Calculated properties

CaCo2Si2 in I4/mmm by GGA-PBEsol → E_f -0.7 eV atom⁻¹
SiP in #167 by r2SCAN+rVV10 → E_f -0.2 eV atom⁻¹ [experiment: SiP (Cmc21): formation enthalpy -61.9 kJ/mol (298 K)]
Ni3Ga3Si4 in #229 by r²SCAN → E_f -0.3 eV atom⁻¹
TlSbTe2 in #166 by r2SCAN+rVV10 → E_f -0.2 eV atom⁻¹